Simulation summary

ZrCaO₃ (space group R3c, #161) by r2SCAN (on a learned potential's structures, which DFT didn't relax again where its forces were small, with any size correction from that potential's own relaxations) -> lowest energy barrier for long-range migration of interstitial Cu 0.933 eV
SnTi₃O₈ (space group P2, #3) by r2SCAN (on a learned potential's structures, which DFT didn't relax again where its forces were small, with any size correction from that potential's own relaxations) (remark: here with no correction for the supercell's size) -> lowest energy barrier for long-range migration of interstitial Cu 0.762 eV
Fe₃CaO₅ (space group Cmcm, #63) by r2SCAN (on a learned potential's structures, which DFT didn't relax again where its forces were small, with any size correction from that potential's own relaxations) -> lowest energy barrier for long-range migration of interstitial Cu 1.559 eV
BaGd2ZnO5 (space group Pnma) by r2SCAN (on a learned potential's structures, which DFT didn't relax again where its forces were small, with any size correction from that potential's own relaxations) (remark: here with no correction for the supercell's size) -> lowest energy barrier for long-range migration of interstitial Cu 0.449 eV